Simulation summary

Co4Ni3Cu [P-6m2]; PBEsol; phonon-limited resistivity along the most conductive direction at room temperature: 2.65 μΩ cm; average current spin polarisation with electron–phonon scattering alone: 89 %; unsigned mean current spin polarisation with phonon scattering alone: 89 %; maximum current spin polarization in any direction (electron–phonon scattering only): 90 %
SrC$_3$Br [#164], spin-orbit: if heavy; r2SCAN; phonon-limited resistivity along the most conductive direction at room temperature: 8.94 μΩ cm; ρ$_{max}$/ρ$_{min}$ over crystal directions: 537.67; r2SCAN Ziman electron-phonon resistivity at 77 K, SOC-corrected where applicable: 2.29 μΩ cm; phonon-limited TCR at room temperature (r2SCAN, including any SOC correction): 0.478 % per K; electron Drude lifetime τ$_D$ at room temperature from r2SCAN, with spin–orbit correction if any: 29.5 fs; ω$_p$ (r2SCAN + SOC correction, if any): 3.52 eV
GdFeCo [#74]; PBEsol; phonon-limited resistivity along the most conductive direction at room temperature: 32.55 μΩ cm; average current spin polarisation with electron–phonon scattering alone: -57 %; unsigned mean current spin polarisation with phonon scattering alone: 57 %; maximum current spin polarization in any direction (electron–phonon scattering only): 68 %
Sc3Ti4Ge2N10 [P-3m1]; PBEsol; phonon-limited resistivity along the most conductive direction at room temperature: 23.54 μΩ cm; ρ$_{max}$/ρ$_{min}$ over crystal directions: 210.68; phonon-limited electrical resistivity at 77 K from the Ziman formula: 1.76 μΩ cm; phonon-limited TCR at room temperature: 0.490 % per K; τ$_{Drude}$(300 K): 10.7 fs; ħω_p (PBEsol): 3.61 eV
Ca$_2$YN$_2$ [#164]; PBEsol; phonon-limited resistivity along the most conductive direction at room temperature: 6.49 μΩ cm; ρ$_{max}$/ρ$_{min}$ over crystal directions: 48.56; phonon-limited electrical resistivity at 77 K from the Ziman formula: 0.70 μΩ cm; phonon-limited TCR at room temperature: 0.424 % per K; τ$_{Drude}$(300 K): 97.3 fs; ħω_p (PBEsol): 2.28 eV
NaPtGa2Al4 [P4/mmm]; r2SCAN; phonon-limited resistivity along the most conductive direction at room temperature: 10.17 μΩ cm; ρ$_{max}$/ρ$_{min}$ over crystal directions: 1.82; r2SCAN electron-phonon resistivity at 77 K in the Ziman approximation: 1.59 μΩ cm; phonon-limited temperature coefficient of resistivity α (r2SCAN, 300 K): 0.382 % per K; Drude mean free time of electrons at room temperature from the r2SCAN functional: 13.2 fs; plasma energy ħω_p (r2SCAN): 5.55 eV
Ti2AlC MAX phase [P63/mmc]; PBEsol; phonon-limited resistivity along the most conductive direction at room temperature: 8.47 μΩ cm; ρ$_{max}$/ρ$_{min}$ over crystal directions: 4.04; phonon-limited electrical resistivity at 77 K from the Ziman formula: 0.68 μΩ cm; phonon-limited TCR at room temperature: 0.448 % per K; τ$_{Drude}$(300 K): 29.8 fs; ħω_p (PBEsol): 3.81 eV
ordered ScSe$_{0.5}$S$_{0.5}$ [#194], spin-orbit: if heavy; r2SCAN; phonon-limited resistivity along the most conductive direction at room temperature: 33.57 μΩ cm; ρ$_{max}$/ρ$_{min}$ over crystal directions: 2.89; r2SCAN Ziman electron-phonon resistivity at 77 K, SOC-corrected where applicable: 5.09 μΩ cm; phonon-limited TCR at room temperature (r2SCAN, including any SOC correction): 0.380 % per K; electron Drude lifetime τ$_D$ at room temperature from r2SCAN, with spin–orbit correction if any: 17.0 fs; ω$_p$ (r2SCAN + SOC correction, if any): 2.59 eV
FeCo4Ni3 [R-3m]; PBEsol; phonon-limited resistivity along the most conductive direction at room temperature: 2.30 μΩ cm; average current spin polarisation with electron–phonon scattering alone: 92 %; unsigned mean current spin polarisation with phonon scattering alone: 92 %; maximum current spin polarization in any direction (electron–phonon scattering only): 93 %
Co$_4$Ni$_4$Cu [#139]; PBEsol; phonon-limited resistivity along the most conductive direction at room temperature: 2.33 μΩ cm; average current spin polarisation with electron–phonon scattering alone: 94 %; unsigned mean current spin polarisation with phonon scattering alone: 94 %; maximum current spin polarization in any direction (electron–phonon scattering only): 95 %
Ca2PtInGaAs3 [P3m1]; PBEsol; phonon-limited resistivity along the most conductive direction at room temperature: 127.54 μΩ cm; ρ$_{max}$/ρ$_{min}$ over crystal directions: 7.56; phonon-limited electrical resistivity at 77 K from the Ziman formula: 40.84 μΩ cm; phonon-limited TCR at room temperature: 0.341 % per K; τ$_{Drude}$(300 K): 4.1 fs; ħω_p (PBEsol): 2.59 eV
Hf$_3$Ti$_2$SnB$_8$ [#187]; r2SCAN; phonon-limited resistivity along the most conductive direction at room temperature: 8.34 μΩ cm; ρ$_{max}$/ρ$_{min}$ over crystal directions: 2.15; r2SCAN electron-phonon resistivity at 77 K in the Ziman approximation: 1.05 μΩ cm; phonon-limited temperature coefficient of resistivity α (r2SCAN, 300 K): 0.448 % per K; Drude mean free time of electrons at room temperature from the r2SCAN functional: 33.8 fs; plasma energy ħω_p (r2SCAN): 3.78 eV
La$_2$Ni$_2$I [#5]; r2SCAN; phonon-limited resistivity along the most conductive direction at room temperature: 101.84 μΩ cm; ρ$_{max}$/ρ$_{min}$ over crystal directions: 12.63; r2SCAN electron-phonon resistivity at 77 K in the Ziman approximation: 33.76 μΩ cm; phonon-limited temperature coefficient of resistivity α (r2SCAN, 300 K): 0.347 % per K; Drude mean free time of electrons at room temperature from the r2SCAN functional: 9.5 fs; plasma energy ħω_p (r2SCAN): 1.75 eV
LiMgTi$_2$NbC$_2$O$_3$ [#160], spin-orbit: if heavy; r2SCAN; phonon-limited resistivity along the most conductive direction at room temperature: 26.83 μΩ cm; ρ$_{max}$/ρ$_{min}$ over crystal directions: 613.70; r2SCAN Ziman electron-phonon resistivity at 77 K, SOC-corrected where applicable: 3.04 μΩ cm; phonon-limited TCR at room temperature (r2SCAN, including any SOC correction): 0.445 % per K; electron Drude lifetime τ$_D$ at room temperature from r2SCAN, with spin–orbit correction if any: 9.2 fs; ω$_p$ (r2SCAN + SOC correction, if any): 3.65 eV
Zr$_3$BeB$_5$ [#189]; PBEsol; phonon-limited resistivity along the most conductive direction at room temperature: 7.49 μΩ cm; ρ$_{max}$/ρ$_{min}$ over crystal directions: 1.48; phonon-limited electrical resistivity at 77 K from the Ziman formula: 0.44 μΩ cm; phonon-limited TCR at room temperature: 0.508 % per K; τ$_{Drude}$(300 K): 27.2 fs; ħω_p (PBEsol): 4.63 eV
Sr$_7$LaO$_8$ [#225]; PBEsol; phonon-limited resistivity along the most conductive direction at room temperature: 34.68 μΩ cm; ρ$_{max}$/ρ$_{min}$ over crystal directions: 1.00; phonon-limited electrical resistivity at 77 K from the Ziman formula: 2.87 μΩ cm; phonon-limited TCR at room temperature: 0.411 % per K; τ$_{Drude}$(300 K): 16.9 fs; ħω_p (PBEsol): 2.89 eV
Na$_5$Ca$_2$N [#166], spin-orbit: if heavy; r2SCAN; phonon-limited resistivity along the most conductive direction at room temperature: 3.48 μΩ cm; ρ$_{max}$/ρ$_{min}$ over crystal directions: 34.52; r2SCAN Ziman electron-phonon resistivity at 77 K, SOC-corrected where applicable: 0.93 μΩ cm; phonon-limited TCR at room temperature (r2SCAN, including any SOC correction): 0.358 % per K; electron Drude lifetime τ$_D$ at room temperature from r2SCAN, with spin–orbit correction if any: 45.5 fs; ω$_p$ (r2SCAN + SOC correction, if any): 4.58 eV
NbMoN [#129], spin-orbit: if heavy; r2SCAN; phonon-limited resistivity along the most conductive direction at room temperature: 10.02 μΩ cm; ρ$_{max}$/ρ$_{min}$ over crystal directions: 4.97; r2SCAN Ziman electron-phonon resistivity at 77 K, SOC-corrected where applicable: 1.54 μΩ cm; phonon-limited TCR at room temperature (r2SCAN, including any SOC correction): 0.396 % per K; electron Drude lifetime τ$_D$ at room temperature from r2SCAN, with spin–orbit correction if any: 11.4 fs; ω$_p$ (r2SCAN + SOC correction, if any): 5.61 eV
FeNi$_2$ [#65]; PBEsol; phonon-limited resistivity along the most conductive direction at room temperature: 2.17 μΩ cm; average current spin polarisation with electron–phonon scattering alone: 94 %; unsigned mean current spin polarisation with phonon scattering alone: 94 %; maximum current spin polarization in any direction (electron–phonon scattering only): 96 %
NaSc2Te4 [P2/m]; PBEsol; phonon-limited resistivity along the most conductive direction at room temperature: 35.31 μΩ cm; ρ$_{max}$/ρ$_{min}$ over crystal directions: 258.60; phonon-limited electrical resistivity at 77 K from the Ziman formula: 11.33 μΩ cm; phonon-limited TCR at room temperature: 0.348 % per K; τ$_{Drude}$(300 K): 12.9 fs; ħω_p (PBEsol): 2.61 eV
BaRhSiH [#129], spin-orbit: if heavy; r2SCAN; phonon-limited resistivity along the most conductive direction at room temperature: 52.88 μΩ cm; ρ$_{max}$/ρ$_{min}$ over crystal directions: 1.32; r2SCAN Ziman electron-phonon resistivity at 77 K, SOC-corrected where applicable: 7.89 μΩ cm; phonon-limited TCR at room temperature (r2SCAN, including any SOC correction): 0.395 % per K; electron Drude lifetime τ$_D$ at room temperature from r2SCAN, with spin–orbit correction if any: 22.4 fs; ω$_p$ (r2SCAN + SOC correction, if any): 1.95 eV